Relaxed structures from a DFT study of C on Si's site near the interface of nitrided SiO2 on the polar faces of 4H-SiC

They can include metastable forms and reference structures, such as a clean host or a free molecule. Learned potentials proposed many of the starting structures, and made any amorphous part.

A periodic cell (C84H3N13O62Si121, charge +2), relaxed in HSE06:
283
Lattice="11.0972 0 0 -0.4268 11.089 0 -0.4669 -0.38 26.8402" pbc="T T T"
C 7.997 0.698 0.562
C 0.26 7.89 0.633
C 2.045 2.045 0.734
C 3.326 7.282 0.697
C 6.362 6.513 0.759
C 10.132 2.891 0.862
C 1.235 5.024 0.888
N 5.022 1.377 0.955
N 7.106 3.603 0.999
N 4.21 4.278 1
N 9.262 5.808 1.046
N 8.41 8.792 0.956
N 5.482 9.583 0.977
N 2.485 10.245 0.977
N 10.554 10.951 0.953
Si 5.071 7.857 1.31
Si 2.035 8.542 1.315
Si 10.092 9.264 1.255
Si 7.174 10.052 1.308
Si 1.605 0.32 1.373
Si 9.703 1.08 1.357
Si 6.689 1.905 1.36
Si 3.768 2.586 1.377
Si 0.775 3.297 1.45
Si 5.854 4.777 1.45
Si 2.965 5.505 1.44
Si 8.065 7.063 1.421
Si 4.175 10.767 1.392
Si 8.782 4.115 1.451
Si -0.137 6.212 1.462
C 10.385 9.002 3.114
C 5.032 7.8 3.223
C 2 8.469 3.209
C 1.586 0.376 3.264
C 9.589 0.924 3.336
C 6.702 1.869 3.258
C 3.713 2.594 3.273
C 0.723 3.287 3.316
C 8.835 4.067 3.317
C 5.86 4.836 3.315
C 2.893 5.559 3.309
C -0.095 6.258 3.316
C 7.985 7.059 3.293
C 7.344 10.141 3.315
C 4.166 10.737 3.274
Si 6.266 0.194 3.934
Si 3.297 0.886 3.921
Si 0.274 1.553 3.943
Si 8.359 2.367 3.941
Si 5.413 3.109 3.92
Si 2.446 3.818 3.934
Si 10.544 4.53 3.945
Si 7.549 5.322 3.947
Si 4.596 6.073 3.929
Si 1.601 6.77 3.926
Si 9.685 7.471 3.936
Si 6.752 8.332 3.923
Si 3.736 9.02 3.889
Si 0.784 9.764 3.914
C 8.515 10.807 4.011
C 8.754 10.568 5.512
C 6.254 0.16 5.799
C 3.283 0.886 5.799
C 0.301 1.616 5.803
C 8.394 2.376 5.801
C 5.426 3.105 5.799
C 2.443 3.843 5.806
C 10.543 4.579 5.809
C 7.551 5.337 5.813
C 4.577 6.072 5.804
C 1.583 6.8 5.803
C 9.675 7.549 5.789
C 6.689 8.287 5.795
C 3.701 9.014 5.779
C 0.722 9.754 5.773
Si 10.098 9.282 6.345
Si 1.583 0.387 6.427
Si 9.686 1.144 6.382
Si 3.722 2.614 6.432
Si 0.738 3.351 6.428
Si 8.827 4.107 6.429
Si 5.845 4.834 6.443
Si 2.873 5.57 6.431
Si -0.127 6.312 6.426
Si 7.968 7.053 6.445
Si 4.982 7.786 6.438
Si 2.003 8.515 6.441
Si 7.1 10.008 6.396
Si 4.122 10.74 6.437
Si 6.692 1.88 6.45
C 9.674 1.103 8.247
C 10.087 9.295 8.242
C 1.578 0.375 8.284
C 6.696 1.877 8.316
C 3.726 2.616 8.296
C 0.729 3.349 8.292
C 8.819 4.102 8.284
C 5.84 4.833 8.316
C 2.871 5.574 8.296
C -0.144 6.323 8.284
C 7.974 7.055 8.315
C 4.983 7.79 8.312
C 1.995 8.526 8.318
C 7.129 10.014 8.275
C 4.13 10.739 8.314
Si -0.127 -0.09 8.93
Si 7.976 0.643 8.938
Si 2.029 2.092 8.899
Si 10.085 2.848 8.864
Si 1.157 5.111 8.899
Si 9.261 5.816 8.947
Si 0.274 8.042 8.935
Si 8.401 8.787 8.934
Si 5.413 9.507 8.947
Si 4.987 1.379 8.955
Si 7.122 3.608 8.953
Si 4.136 4.34 8.963
Si 6.262 6.557 8.957
Si 3.277 7.289 8.969
Si 2.422 10.247 8.969
C 2.038 2.078 10.747
C 10.076 2.841 10.703
C 1.157 5.122 10.747
C -0.119 -0.087 10.824
C 7.98 0.644 10.822
C 4.984 1.378 10.834
C 7.13 3.61 10.832
C 9.264 5.811 10.832
C 6.267 6.556 10.838
C 0.264 8.036 10.837
C 8.408 8.793 10.816
C 5.41 9.496 10.836
C 4.139 4.341 10.858
C 3.27 7.282 10.86
C 2.416 10.241 10.862
Si 0.723 3.346 11.144
Si 9.701 1.153 11.438
Si 6.692 1.885 11.446
Si 8.859 4.073 11.444
Si 7.983 7.061 11.437
Si 1.581 0.406 11.508
Si 3.696 2.613 11.472
Si 5.857 4.833 11.489
Si 2.836 5.552 11.499
Si -0.13 6.291 11.491
Si 4.978 7.763 11.498
Si 1.973 8.508 11.485
Si 10.108 9.294 11.475
Si 7.113 10.012 11.454
Si 4.134 10.738 11.466
C 0.724 3.34 12.863
C 9.72 1.181 13.326
C 6.677 1.895 13.306
C 7.992 7.072 13.292
C 7.102 10.02 13.331
C 4.13 10.722 13.345
C 3.679 2.624 13.368
C 8.897 4.059 13.351
C 5.899 4.842 13.392
C 2.816 5.512 13.424
C -0.135 6.265 13.432
C 4.96 7.731 13.41
C 1.956 8.495 13.359
C 10.104 9.324 13.374
C 1.583 0.427 13.483
Si 6.248 0.172 13.945
Si 0.35 1.851 13.889
Si 8.399 2.366 13.926
Si 2.201 3.746 13.883
Si -0.381 4.394 13.896
Si 7.659 5.344 13.921
Si 3.673 8.992 13.923
Si 8.795 10.564 13.941
Si 3.328 0.899 14.004
Si 5.414 3.138 13.995
Si 9.67 7.596 13.956
Si 6.692 8.275 13.967
Si 4.544 5.969 14.061
Si 1.559 6.745 14.081
Si 0.71 9.752 14.066
C 0.726 3.309 15.175
H 6.706 8.274 15.445
O 7.959 5.469 15.526
O 3.473 8.953 15.54
O 3.636 0.978 15.62
O 8.385 2.194 15.559
O 8.543 10.747 15.569
N 6.296 0.421 15.681
N 5.368 3.111 15.748
O 4.543 5.675 15.694
N 9.499 7.792 15.662
N 0.729 9.436 15.803
N 1.631 6.809 15.85
Si 7.917 0.76 16.191
Si 5.051 1.473 16.291
H 0.711 3.279 16.263
Si 2.123 8.45 16.286
Si 8.993 6.33 16.425
Si 5.014 4.5 16.74
O 10.367 5.455 16.67
Si -0.622 8.786 16.694
Si 0.612 6.265 17.166
O 6.135 5.178 17.7
O 0.029 7.689 17.709
O 7.911 0.861 17.768
O 3.934 3.933 17.849
O 8.238 6.766 17.752
O 2.58 8.447 17.809
O 9.785 9.707 17.825
O 4.903 1.519 17.903
Si 6.893 6.339 18.525
O 1.16 5.658 18.587
O 5.98 7.662 18.707
O 0.293 0.658 18.844
Si 4.005 2.586 18.761
O 2.525 1.988 18.979
Si 10.025 10.476 19.222
Si 7.629 0.367 19.27
O 6.04 10.324 19.325
Si 2.473 8.854 19.353
O 2.08 10.419 19.395
Si 1.734 0.741 19.582
Si 5.542 8.826 19.742
O 9.01 -0.256 19.784
O 7.461 5.785 19.926
Si 0.697 6.368 20.011
O 3.953 8.761 19.977
O 7.421 1.708 20.144
O 10.162 6.192 20.126
O 1.438 7.828 20.079
O 4.636 2.78 20.23
O -0.371 9.817 20.569
Si 8.825 5.489 20.742
O 8.946 3.863 20.862
O 1.432 0.864 21.185
O 6.212 8.445 21.158
Si 7.936 2.684 21.335
O 1.22 5.647 21.377
Si 5.153 2.589 21.74
Si 0.223 10.675 21.831
O 6.568 3.357 21.906
O 5.453 1.048 22.174
O 8.585 6.093 22.218
O 7.632 10.388 22.177
O 8.658 1.815 22.506
Si 6.625 9.183 22.51
O 10.55 0.04 22.795
O 4.03 3.089 22.777
O 1.271 9.907 22.81
Si 8.992 0.311 22.998
Si 1.318 5.741 22.973
O 5.354 9.796 23.293
Si 5.299 0.217 23.545
O 1.869 4.338 23.521
Si 7.745 6.578 23.479
O 2.342 6.889 23.466
O 7.353 8.126 23.451
O 6.415 5.678 23.692
O -0.075 6.042 23.737
O 3.744 0.191 23.906
Si 3.215 3.641 24.035
Si 2.047 10.339 24.163
O 8.642 0.01 24.579
O 4.595 7.301 24.706
O 6.146 0.854 24.805
O 4.209 4.667 24.802
Si 5.305 5.847 24.833
O 8.659 6.497 24.803
Si 2.999 7.505 24.788
O 2.557 9.03 24.949
O 2.66 2.534 25.09
Si 10.139 5.995 25.074
O 1.534 0.113 25.158
O -0.041 2.137 25.258
O 8.277 2.356 25.396
Si 7.612 0.853 25.5
O 9.992 4.441 25.543
Si 1.449 1.638 25.683
Si 9.745 2.873 25.858
O 2.564 6.697 26.15
O -0.27 7.111 26.108
O 6.125 5.866 26.229
H 0.808 4.636 26.639

A periodic cell (C167H6N26O124Si243, charge +1, net moment 1 μB), relaxed in HSE06:
566
Lattice="10.6704 11.089 0 -11.524 11.089 0 -0.4669 -0.38 26.8402" pbc="T T T"
C -3.526 11.781 0.56
C 7.561 11.788 0.566
C -0.201 19.01 0.648
C 3.312 7.293 0.722
C 0.218 7.929 0.701
C -9.487 13.139 0.738
C 1.614 13.141 0.73
C 2.875 18.371 0.698
C -4.751 6.511 0.763
C -1.387 14.021 0.818
C -5.175 17.603 0.771
C -0.972 2.893 0.869
C 1.221 5.038 0.903
N -2.713 8.777 0.915
N 8.385 8.795 0.947
N -5.684 9.562 0.894
N -0.538 10.96 0.924
N 10.537 10.961 0.947
N -6.511 12.462 0.95
C 0.799 16.135 0.877
N -1.842 5.805 1.047
N 5.471 9.58 0.982
N -8.644 10.245 0.967
N 2.481 10.243 0.979
N 4.59 12.463 0.959
N -4.422 14.692 0.994
N 6.675 14.692 1.003
N -7.321 15.368 1.002
N 3.776 15.366 0.999
N -2.271 16.911 1.032
Si -6.06 7.85 1.301
Si 5.059 7.856 1.332
Si -1.039 9.277 1.317
Si -3.984 10.001 1.275
Si 7.163 10.045 1.315
Si -1.784 12.214 1.326
Si 1.58 19.628 1.334
Si -1.448 20.35 1.284
Si -3.043 7.067 1.423
Si 2.009 8.543 1.357
Si -6.951 10.755 1.383
Si 4.162 10.761 1.406
Si -9.941 11.408 1.381
Si 1.166 11.405 1.379
Si 9.272 12.168 1.365
Si -4.834 12.985 1.367
Si 6.255 12.995 1.371
Si -7.756 13.672 1.385
Si 3.336 13.675 1.385
Si 0.346 14.41 1.44
Si -2.743 15.218 1.448
Si 2.527 16.6 1.439
Si -3.47 18.16 1.427
Si 0.768 3.307 1.461
Si -2.318 4.122 1.463
Si 2.957 5.51 1.451
Si -0.151 6.236 1.494
Si -5.673 15.862 1.455
Si 5.42 15.866 1.456
Si -0.575 17.325 1.468
C -1.206 20.144 3.126
C -6.092 7.769 3.213
C 5.038 7.8 3.239
C -0.962 9.23 3.227
C -3.962 10.024 3.201
C -1.833 12.216 3.228
C 1.596 19.568 3.23
C 0.719 3.287 3.325
C -2.259 4.064 3.326
C 2.89 5.56 3.317
C -0.113 6.274 3.342
C -3.11 7.047 3.296
C 2.007 8.492 3.251
C 7.333 10.146 3.324
C -6.953 10.732 3.266
C 4.168 10.73 3.284
C -9.951 11.461 3.267
C 1.166 11.458 3.267
C 9.15 12.02 3.344
C -4.809 12.942 3.256
C 6.272 12.958 3.266
C -7.81 13.677 3.277
C 3.287 13.678 3.278
C 0.326 14.409 3.305
C -2.69 15.174 3.313
C -5.662 15.918 3.319
C 5.433 15.919 3.32
C 2.464 16.646 3.306
C -0.528 17.346 3.32
C -3.538 18.152 3.297
Si 0.273 1.547 3.939
Si 2.449 3.814 3.932
Si -0.547 4.549 3.947
Si -3.541 5.326 3.943
Si 4.599 6.067 3.929
Si 1.597 6.782 3.928
Si -1.401 7.532 3.922
Si -4.39 8.294 3.874
Si 6.756 8.326 3.921
Si -7.369 9.003 3.873
Si 3.721 9.004 3.893
Si 0.73 9.732 3.89
Si -2.253 10.481 3.859
Si -5.242 11.227 3.891
Si 5.839 11.277 3.934
Si -8.234 11.959 3.907
Si 2.864 11.961 3.917
Si -0.121 12.685 3.897
Si -3.113 13.437 3.901
Si 7.934 13.454 3.941
Si -6.093 14.177 3.912
Si 4.986 14.194 3.918
Si 2.026 14.916 3.925
Si -0.971 15.631 3.929
Si -3.965 16.414 3.937
Si 4.16 17.154 3.918
Si 1.174 17.866 3.913
Si -1.823 18.584 3.907
Si 0.339 20.82 3.878
C 8.511 10.806 4.011
C 8.751 10.567 5.519
C 0.302 1.609 5.805
C 2.447 3.835 5.809
C -0.55 4.569 5.819
C -3.545 5.333 5.816
C 4.582 6.064 5.808
C 1.588 6.792 5.812
C -1.41 7.538 5.804
C -4.404 8.286 5.779
C 6.695 8.282 5.799
C -7.39 9.007 5.776
C 3.711 9.007 5.792
C 0.727 9.736 5.784
C -2.261 10.479 5.762
C -5.248 11.228 5.788
C 5.826 11.246 5.806
C -8.235 11.964 5.795
C 2.856 11.968 5.802
C -0.129 12.698 5.786
C -3.112 13.44 5.79
C 7.966 13.464 5.807
C -6.091 14.184 5.797
C 4.998 14.191 5.801
C 2.017 14.927 5.805
C -0.978 15.662 5.805
C -3.967 16.416 5.812
C 4.15 17.157 5.801
C 1.158 17.884 5.799
C -1.846 18.634 5.78
C 0.295 20.836 5.76
Si -1.426 20.368 6.322
Si 0.739 3.343 6.422
Si -2.269 4.105 6.424
Si 2.876 5.564 6.425
Si -0.128 6.308 6.421
Si -3.121 7.058 6.428
Si -6.105 7.788 6.424
Si 4.988 7.782 6.433
Si 2.004 8.514 6.435
Si -0.98 9.259 6.42
Si -3.968 10.001 6.412
Si 7.101 10.006 6.388
Si -6.955 10.73 6.417
Si 4.122 10.733 6.432
Si -9.937 11.461 6.409
Si 1.148 11.461 6.408
Si -1.836 12.198 6.399
Si 9.257 12.228 6.373
Si -4.817 12.949 6.422
Si 6.265 12.965 6.444
Si -7.794 13.691 6.419
Si 3.293 13.695 6.423
Si 0.306 14.426 6.414
Si -2.691 15.172 6.411
Si -5.672 15.912 6.431
Si 5.42 15.922 6.433
Si 2.447 16.655 6.419
Si -0.555 17.397 6.408
Si -3.546 18.135 6.43
Si 1.578 19.603 6.421
C 9.25 12.188 8.246
C -1.434 20.378 8.236
C 0.734 3.34 8.294
C -2.275 4.097 8.286
C -5.254 4.828 8.315
C 2.877 5.565 8.299
C -0.135 6.313 8.293
C -3.119 7.05 8.316
C -6.11 7.783 8.311
C 4.99 7.781 8.315
C -9.098 8.519 8.311
C 2.003 8.514 8.328
C -0.98 9.263 8.31
C -3.972 9.998 8.303
C 7.131 10.008 8.276
C -6.96 10.73 8.31
C 4.133 10.733 8.318
C -9.941 11.456 8.278
C 1.154 11.457 8.284
C -1.837 12.195 8.275
C -4.819 12.954 8.308
C 6.271 12.961 8.318
C -7.792 13.695 8.292
C 3.301 13.698 8.295
C 0.305 14.431 8.291
C -2.699 15.181 8.279
C -5.677 15.913 8.314
C 2.447 16.657 8.293
C -0.567 17.406 8.277
C -3.545 18.137 8.311
Si -1.009 2.842 8.856
Si -3.972 3.603 8.944
Si 1.162 5.102 8.894
Si -1.831 5.812 8.94
Si -4.829 6.553 8.948
Si -2.687 8.777 8.943
Si 8.406 8.78 8.921
Si -5.679 9.499 8.947
Si 5.417 9.5 8.94
Si -11.647 10.99 8.915
Si -0.547 10.987 8.939
Si -3.539 11.721 8.936
Si 7.553 11.726 8.93
Si -6.527 12.458 8.94
Si 4.562 12.462 8.948
Si -9.489 13.171 8.888
Si 1.603 13.171 8.89
Si -1.434 13.929 8.866
Si -4.394 14.683 8.938
Si 0.733 16.192 8.886
Si -2.259 16.895 8.931
Si -5.254 17.637 8.947
Si -0.149 19.126 8.918
Si -7.815 7.284 8.954
Si 3.284 7.282 8.963
Si 0.289 8.026 8.958
Si -8.668 10.239 8.953
Si 2.423 10.238 8.963
Si -7.381 15.419 8.953
Si 3.712 15.422 8.953
C -1.017 2.834 10.702
C 1.163 5.112 10.75
C -9.48 13.159 10.742
C 1.616 13.16 10.746
C -1.442 13.928 10.711
C 0.734 16.204 10.743
C -3.963 3.603 10.831
C -1.828 5.805 10.835
C -4.826 6.55 10.839
C -2.685 8.784 10.833
C 8.412 8.787 10.812
C -5.686 9.487 10.843
C 5.414 9.489 10.836
C -11.639 10.996 10.819
C -0.538 10.996 10.84
C -3.538 11.726 10.829
C 7.558 11.727 10.82
C -6.534 12.459 10.83
C 4.561 12.46 10.835
C -4.388 14.69 10.828
C -2.255 16.893 10.826
C -5.251 17.637 10.836
C -0.159 19.119 10.831
C -7.823 7.276 10.856
C 3.277 7.274 10.863
C 0.276 8.021 10.861
C -8.677 10.234 10.857
C 2.42 10.233 10.867
C -7.379 15.421 10.856
C 3.716 15.423 10.856
Si 0.729 3.337 11.136
Si 0.301 14.429 11.139
Si -1.392 1.146 11.427
Si -2.234 4.067 11.435
Si -3.11 7.053 11.437
Si 7.117 10.005 11.445
Si -1.818 12.237 11.436
Si -4.827 12.966 11.439
Si 6.269 12.967 11.438
Si -2.661 15.156 11.435
Si -3.536 18.143 11.425
Si -5.236 4.828 11.481
Si 2.842 5.544 11.492
Si -0.123 6.28 11.492
Si -6.116 7.756 11.491
Si 4.984 7.755 11.491
Si -9.121 8.501 11.472
Si 1.981 8.498 11.489
Si -0.983 9.285 11.478
Si -3.981 10.004 11.453
Si -6.96 10.73 11.457
Si 4.137 10.73 11.46
Si -9.939 11.487 11.494
Si 1.159 11.489 11.505
Si -7.822 13.693 11.46
Si 3.272 13.696 11.463
Si -5.661 15.914 11.478
Si 2.413 16.636 11.488
Si -0.553 17.374 11.476
Si -1.412 20.377 11.461
C 0.728 3.332 12.858
C 0.304 14.424 12.861
C -1.373 1.174 13.321
C -2.196 4.052 13.349
C -3.102 7.064 13.298
C -3.993 10.014 13.335
C 7.106 10.014 13.327
C -6.965 10.716 13.344
C 4.134 10.715 13.347
C -1.8 12.266 13.331
C -4.844 12.979 13.305
C 6.254 12.978 13.303
C -2.624 15.144 13.349
C -3.527 18.155 13.286
C -5.194 4.836 13.391
C 2.82 5.505 13.425
C -0.132 6.255 13.441
C -6.134 7.724 13.409
C 4.965 7.725 13.409
C -9.138 8.489 13.355
C 1.963 8.488 13.37
C -0.989 9.318 13.384
C -7.841 13.706 13.364
C 3.257 13.707 13.367
C -5.621 15.925 13.389
C 2.393 16.596 13.421
C -0.559 17.349 13.427
C -1.417 20.407 13.367
C -9.938 11.51 13.477
C 1.161 11.511 13.489
Si 0.354 1.843 13.88
Si -2.693 2.36 13.917
Si 2.205 3.738 13.876
Si -0.377 4.385 13.89
Si -3.433 5.336 13.919
Si -7.421 8.987 13.916
Si 3.679 8.986 13.925
Si -2.3 10.56 13.941
Si 8.799 10.558 13.932
Si -5.274 11.255 13.94
Si 5.826 11.255 13.938
Si -0.073 12.936 13.886
Si -3.122 13.452 13.921
Si 1.779 14.831 13.878
Si -0.803 15.478 13.887
Si -3.862 16.428 13.913
Si -1.85 18.679 13.944
Si -1.423 7.588 13.956
Si -4.403 8.269 13.964
Si 6.697 8.269 13.958
Si -8.194 11.982 13.996
Si 2.905 11.983 14.001
Si -6.107 14.221 13.986
Si 4.992 14.221 13.987
Si -6.55 5.964 14.053
Si 4.548 5.964 14.053
Si 1.563 6.736 14.083
Si -10.385 9.748 14.054
Si 0.714 9.748 14.066
Si 1.135 17.828 14.072
C 0.729 3.299 15.171
C 0.303 14.397 15.173
H -4.391 8.264 15.444
H 6.715 8.267 15.438
O -3.131 5.457 15.529
O -7.623 8.948 15.536
O 3.482 8.944 15.546
O -3.566 16.556 15.523
O -2.707 2.19 15.554
O -2.555 10.745 15.573
O 8.548 10.741 15.564
O -7.89 12.064 15.618
O 3.215 12.064 15.621
O -3.142 13.284 15.558
O 4.547 5.675 15.691
N -1.592 7.782 15.667
N -5.231 11.507 15.68
N 5.873 11.505 15.678
N -6.157 14.197 15.745
N 4.947 14.196 15.746
O 4.118 16.761 15.691
N -2.021 18.877 15.655
N 0.734 9.43 15.808
N 1.201 17.895 15.848
N 0.303 20.524 15.797
N 1.632 6.801 15.859
Si -3.61 11.849 16.185
Si 7.494 11.845 16.182
H 0.714 3.268 16.259
Si -8.975 8.448 16.276
Si 2.128 8.443 16.285
Si -6.475 12.559 16.284
Si 4.63 12.559 16.285
H 0.287 14.369 16.261
Si -2.101 6.323 16.427
Si -2.533 17.42 16.418
O -0.729 5.449 16.69
Si -0.617 8.78 16.694
Si -6.51 15.586 16.732
Si 4.588 15.586 16.732
O -1.162 16.544 16.677
Si -1.048 19.874 16.684
Si 0.613 6.263 17.177
Si 0.182 17.355 17.163
O -4.968 5.178 17.703
O -2.865 6.764 17.749
O 0.03 7.688 17.718
O -5.391 16.266 17.698
O -3.293 17.862 17.741
O -0.4 18.78 17.706
O 2.58 8.442 17.812
O -8.522 8.451 17.803
O -1.312 9.702 17.824
O -3.618 11.955 17.763
O 7.489 11.95 17.761
O -7.59 15.022 17.845
O 3.506 15.018 17.84
O -1.738 20.795 17.819
O -6.626 12.606 17.899
O 4.48 12.606 17.899
Si -4.209 6.341 18.523
Si -4.635 17.432 18.517
O 1.158 5.661 18.605
O 0.729 16.752 18.588
O -5.121 7.667 18.701
O 5.973 7.666 18.697
O 0.286 0.661 18.833
O -0.135 11.747 18.832
Si -7.523 13.674 18.756
Si 3.578 13.672 18.753
O -9.007 13.08 18.965
O 2.097 13.075 18.966
Si -1.075 10.478 19.216
Si -1.503 21.565 19.215
Si -8.63 8.86 19.345
O -5.06 10.329 19.318
O 6.034 10.33 19.311
Si -3.898 11.463 19.265
Si 7.2 11.46 19.262
Si 2.469 8.855 19.352
O -9.022 10.426 19.387
O 2.079 10.421 19.39
Si -9.799 11.834 19.574
Si 1.303 11.83 19.575
Si -5.558 8.831 19.739
Si 5.54 8.831 19.734
O -2.516 10.841 19.773
O 8.577 10.827 19.773
O -3.645 5.794 19.927
O -4.067 16.883 19.918
Si 0.686 6.376 20.025
O -7.149 8.768 19.967
O 3.951 8.766 19.974
Si 0.264 17.462 20.012
O -0.949 6.201 20.121
O 1.434 7.835 20.083
O -4.108 12.806 20.134
O 6.995 12.802 20.133
O -1.37 17.287 20.123
O 1.004 18.925 20.071
O -6.9 13.864 20.227
O 4.204 13.868 20.221
O -0.373 9.825 20.564
O -0.799 20.914 20.563
Si -2.282 5.496 20.747
Si -2.709 16.588 20.744
O -2.161 3.869 20.851
O -2.591 14.961 20.857
O 6.216 8.455 21.144
O -4.89 8.452 21.152
O -10.104 11.965 21.173
O 0.997 11.962 21.174
Si -3.171 2.69 21.33
Si -3.601 13.78 21.333
O 1.19 5.668 21.4
O 0.789 16.747 21.374
Si -6.386 13.682 21.743
Si 4.714 13.689 21.739
Si -10.882 10.686 21.829
Si 0.216 10.685 21.83
O -4.971 14.456 21.892
O 6.131 14.459 21.888
O -2.517 6.093 22.221
O -3.468 10.395 22.16
O 7.623 10.4 22.166
O -6.072 12.145 22.172
O 5.028 12.153 22.172
O -2.956 17.195 22.213
O -2.452 1.822 22.5
Si -4.472 9.19 22.508
Si 6.618 9.194 22.503
O -2.878 12.908 22.494
O -0.563 0.052 22.781
O -9.83 9.924 22.802
O 1.267 9.921 22.803
O -0.987 11.143 22.781
O -7.513 14.185 22.769
O 3.582 14.193 22.759
Si 1.294 5.758 23.003
Si -2.546 11.406 23
Si 8.551 11.409 23.003
Si 0.881 16.85 22.977
O -5.744 9.804 23.282
O 5.339 9.806 23.269
O -3.736 8.132 23.436
O 7.341 8.137 23.439
O 1.86 4.35 23.518
Si -3.351 6.58 23.492
O 2.321 6.907 23.48
Si 4.868 11.317 23.545
O 1.429 15.442 23.514
Si -3.784 17.678 23.488
O 1.913 17.993 23.456
Si -6.223 11.314 23.551
O -4.687 5.687 23.686
O -5.111 16.774 23.696
O -0.514 17.166 23.719
O -0.092 6.054 23.771
O -7.782 11.288 23.89
O 3.31 11.297 23.882
Si 3.202 3.648 24.038
Si 2.774 14.74 24.03
Si -9.054 10.352 24.162
Si 2.044 10.354 24.161
O -2.9 11.094 24.568
O 8.199 11.097 24.573
O -6.508 7.307 24.679
O 4.586 7.306 24.675
O 4.205 4.672 24.788
Si -5.798 5.855 24.833
Si 5.298 5.857 24.838
O -2.448 6.502 24.812
Si -8.102 7.512 24.79
Si 2.993 7.517 24.802
O 5.718 11.943 24.8
O -5.376 11.952 24.798
O 3.778 15.762 24.78
O -2.863 17.62 24.797
O -8.541 9.04 24.931
O 2.569 9.05 24.934
Si -0.968 6.013 25.126
O -9.998 11.219 25.141
O 1.1 11.219 25.14
O -8.875 13.627 25.081
O 2.228 13.627 25.073
Si -1.381 17.116 25.079
O -0.465 13.246 25.234
O -0.049 2.146 25.258
O -2.82 2.349 25.393
O -3.238 13.441 25.369
O -1.123 4.442 25.541
Si -3.912 11.943 25.519
Si 7.18 11.94 25.52
O -1.541 15.548 25.485
Si 1.439 1.647 25.698
Si 1.014 12.739 25.689
Si -1.779 13.989 25.838
Si -1.359 2.879 25.875
O 2.135 17.789 26.137
O -0.684 18.199 26.107
O -4.988 5.867 26.225
O 2.57 6.718 26.159
O -0.289 7.11 26.153
O -5.416 16.974 26.23
H 0.375 15.757 26.628
H 0.792 4.654 26.654
